Calculated properties

PH₃ adsorbed on the clean Ta(110) surface (coverage 0.81 per nm², reacted: split into P (on Ta) and 3 × H (on Ta), 3 P-H bonds opened) was studied in r2SCAN+rVV10, where its shortest adsorbate–surface P–Ta distance equals 2.43 Å and its shortest adsorbate–surface H–Ta distance equals 1.96 Å.